DFT results

crystal  symmetry  system  method  magnetic moment per atom [μ_B/atom]
EuScMn4P4  P2/m  +0.8% uniaxial strain along [010]  PBEsol  1.41